DFT results

[transition-state theory on r2SCAN+rVV10] H-covered Si(111) with one adatom bound to each topmost Si, etch step (*Si)SiI3 + HF(g) → *SiH + SiI3F(g) (HF breaking the last Si-Si back bond), 1.15 nm² cell (remark: this method missed its lab check on barriers; a lower path may exist): log10(r/s⁻¹) for barrier crossing per vacant site from the gas at 1 Torr and 25 °C = -24.6, log10(r/s⁻¹) for barrier crossing per vacant site from the gas at 1 Torr and 250 °C = -12.8, log10(r/s⁻¹) for barrier crossing per vacant site from the gas at 1 Torr and 600 °C = -6.4, log10 of the forward rate constant (s⁻¹) at 25 °C, starting from the adsorbed reactant = -19.4, log10 of the forward rate constant (s⁻¹) at 250 °C, starting from the adsorbed reactant = -6.2